Calculated properties

Q: What does SevenNet-l3i5 (machine-learned potential) give for Ge2SiN4 [No. 11] ((001) in-plane biaxial strain of +1.5%, no out-of-plane cell relaxation)?
A: The strain-induced change in total energy is 7.018 meV per atom and the average of the two in-plane principal stresses (tension taken as positive) is 6.114 GPa.